DFT results

Task: estimate the rev-vdW-DF2 result for bulk solid Fe$_2$(CO)$_6$(Se$_2$) (molecular crystal, space group P-1, Z = 2 in the primitive cell) (remark: this method missed its lab check on differences between like compounds).
Answer: ΔZPVE (solid → vapor) -2.8 kJ mol⁻¹

Q: What does rev-vdW-DF2 give for solid Ni(C12H28NP2SeTe)2 (C12H28NP2SeTe has SMILES CC(C)P(=[Se])(N=P([Te-])(C(C)C)C(C)C)C(C)C) (P-1 molecular crystal with 1 formula unit in the primitive unit cell) (remark: this method missed its lab check on differences between like compounds)?
A: The ΔZPVE (solid → vapor) is -2.7 kJ mol⁻¹.